Simulation summary

| Crystal | Symmetry | Theory | Result | expt. |
|---|---|---|---|---|
| BiTa$_2$O$_6$F | Imma | r2SCAN | ρ$_{calc}$ 7.96 g/cm3; formation energy with respect to competing phases 72 meV atom⁻¹; cohesive energy per atom 6.27 eV/atom | - |
| CuGa2AsS2 | I-4m2 | r2SCAN | ρ$_{calc}$ 4.74 g/cm3; formation energy with respect to competing phases 39 meV atom⁻¹; cohesive energy per atom 3.65 eV/atom | - |
| Ca$_2$FeN$_2$ | C2/m | r2SCAN | ρ$_{calc}$ 3.49 g/cm3; formation energy with respect to competing phases -27 meV atom⁻¹; cohesive energy per atom 4.58 eV/atom | - |
| Zr$_5$Ni$_4$Al | P4/m | r2SCAN | ρ$_{calc}$ 7.01 g/cm3; formation energy with respect to competing phases 15 meV atom⁻¹; cohesive energy per atom 5.53 eV/atom; D(E$_F$) 0.59 per eV per atom | - |
| LiY$_3$Te$_4$ | I4/mmm | r²SCAN+rVV10 | ρ$_{calc}$ 5.71 g/cm3; formation energy with respect to competing phases 7 meV atom⁻¹; cohesive energy per atom 4.64 eV/atom; D(E$_F$) 0.38 per eV per atom | - |
| CaAgPO4 | Cmcm | r2SCAN | ρ$_{calc}$ 4.49 g/cm3; formation energy with respect to competing phases 21 meV atom⁻¹; cohesive energy per atom 5.21 eV/atom | - |
| Pt$_3$Ag$_4$ | R$\bar{3}$m | r2SCAN | ρ$_{calc}$ 14.95 g/cm3; formation energy with respect to competing phases 0 meV atom⁻¹; cohesive energy per atom 4.15 eV/atom; D(E$_F$) 0.37 per eV per atom | - |
| Sc2Ti3Ge4 | P21/c | r2SCAN | ρ$_{calc}$ 5.59 g/cm3; formation energy with respect to competing phases -47 meV atom⁻¹; cohesive energy per atom 5.04 eV/atom; D(E$_F$) 0.64 per eV per atom | - |
| Ca$_3$Au$_2$Bi | Pnma | r²SCAN+rVV10 | ρ$_{calc}$ 7.36 g/cm3; formation energy with respect to competing phases 62 meV atom⁻¹; cohesive energy per atom 3.66 eV/atom; D(E$_F$) 0.41 per eV per atom | - |
| FeNiAl5 | Amm2 | r2SCAN | ρ$_{calc}$ 4.31 g/cm3; formation energy with respect to competing phases 44 meV atom⁻¹; cohesive energy per atom 4.22 eV/atom; D(E$_F$) 0.19 per eV per atom | - |
| Hf$_2$CoIn | C2/m | r2SCAN | ρ$_{calc}$ 11.45 g/cm3; D(E$_F$) 0.77 per eV per atom | - |
| KAuO2 | Pmmm | r2SCAN | ρ$_{calc}$ 7.01 g/cm3; formation energy with respect to competing phases 7 meV atom⁻¹; cohesive energy per atom 3.37 eV/atom | density 7.06 g/cm³ (X-ray powder diffraction) |
| F₇Rb₃Th | Cm, #8 | r2SCAN | ρ$_{calc}$ 4.25 g/cm3; formation energy with respect to competing phases 26 meV atom⁻¹; cohesive energy per atom 4.96 eV/atom | - |
| ZrMo$_7$ | P4/mmm | PBEsol | ρ$_{calc}$ 9.99 g/cm3; formation energy with respect to competing phases 29 meV atom⁻¹; D(E$_F$) 0.56 per eV per atom | - |
| Ba$_2$Sn$_2$Bi | P4/mbm | r²SCAN+rVV10 | ρ$_{calc}$ 6.53 g/cm3; formation energy with respect to competing phases 100 meV atom⁻¹; cohesive energy per atom 3.56 eV/atom; D(E$_F$) 0.39 per eV per atom | - |
| Sr$_2$CaLa$_2$Ti$_3$O$_{12}$ | P1 | r2SCAN | ρ$_{calc}$ 5.33 g/cm3; formation energy with respect to competing phases 40 meV atom⁻¹; cohesive energy per atom 6.56 eV/atom | - |
| silver sulfide | Cmcm | r²SCAN+rVV10 | ρ$_{calc}$ 7.09 g/cm3; formation energy with respect to competing phases -46 meV atom⁻¹; cohesive energy per atom 3.25 eV/atom | Ag2S (P21/c): cohesive energy 3.03 eV per atom (heats of formation); Ag2S (beta): density 7.32 g/cm³ (298 K) |
| Sc6S5 | C2/m | r2SCAN | ρ$_{calc}$ 3.48 g/cm3; formation energy with respect to competing phases 4 meV atom⁻¹; cohesive energy per atom 5.45 eV/atom; D(E$_F$) 0.44 per eV per atom | - |
| Sc$_2$InC | P6$_3$/mmc | r2SCAN | ρ$_{calc}$ 4.85 g/cm3; formation energy with respect to competing phases 4 meV atom⁻¹; cohesive energy per atom 5.20 eV/atom; D(E$_F$) 0.26 per eV per atom | - |
| Zn3BeTe4 | I-42m | r2SCAN | ρ$_{calc}$ 5.51 g/cm3; formation energy with respect to competing phases 7 meV atom⁻¹; cohesive energy per atom 2.70 eV/atom | - |
| CdTi$_2$O$_5$ | Cmcm | r2SCAN | ρ$_{calc}$ 4.11 g/cm3; formation energy with respect to competing phases 100 meV atom⁻¹; cohesive energy per atom 5.82 eV/atom | - |
| FePd$_8$ | I4/mmm | r2SCAN | ρ$_{calc}$ 11.40 g/cm3; formation energy with respect to competing phases -7 meV atom⁻¹; cohesive energy per atom 4.27 eV/atom; D(E$_F$) 0.76 per eV per atom | - |
| ordered Mg$_{0.75}$Hg$_{0.25}$S | P$\bar{4}$3m | r²SCAN+rVV10 | ρ$_{calc}$ 3.59 g/cm3; formation energy with respect to competing phases 57 meV atom⁻¹; cohesive energy per atom 3.59 eV/atom | - |
| Ag2CuMnO4 | C2/m | r²SCAN+U | ρ$_{calc}$ 6.83 g/cm3; formation energy with respect to competing phases -42 meV atom⁻¹ | - |